formula  symmetry  system  theory  result
CoFe  No. 12  uniaxial ε_[010] = +4.5%, ε$_⊥$ = 0  EAM (force field)  energy relative to the unstrained cell 20.95 meV/atom; uniaxial stress, positive in tension 12.50 GPa
MnFe$_2$Co  No. 47  uniaxial ε_[100] = -2.25%, ε$_⊥$ = 0  MEAM (force field)  energy relative to the unstrained cell 4.426 meV/atom; uniaxial stress, positive in tension -5.585 GPa
K$_2$AuAs  No. 63  under biaxial strain of -2% in the (001) plane  PBE  energy relative to the unstrained cell 3.636 meV/atom; mean in-plane stress, positive in tension -1.002 GPa
ZrO2  Pca21  -1.5% biaxial strain in the (001) plane, other dimensions held  CHGNet 0.3.0 (machine-learned potential)  energy relative to the unstrained cell 6.941 meV/atom; mean in-plane stress, positive in tension -6.730 GPa